{"compound": "initially bare Mo(110), then modified (added H: 10.7 per nm²)", "system": "recoil ejection of Mo from the surface, kick along the outward normal to the Mo atom, which has 10 Mo-Mo and 3 Mo-H bonds to the surface and lies 1.06 Å below the highest atom, 0.84 nm² cell at 0 K, one trajectory after a recoil of 8.651 eV", "method": "r2SCAN molecular dynamics", "F_restoring on Mo at t = 13.95 fs [eV/Å]": 2.99, "F_restoring on Mo at t = 27.15 fs [eV/Å]": 2.51, "F_restoring on Mo at t = 42.55 fs [eV/Å]": 2.47, "F_restoring on Mo at t = 57.95 fs [eV/Å]": 2.49, "F_restoring on Mo at t = 77.75 fs [eV/Å]": 2.18, "F_restoring on Mo at t = 104.15 fs [eV/Å]": 1.56}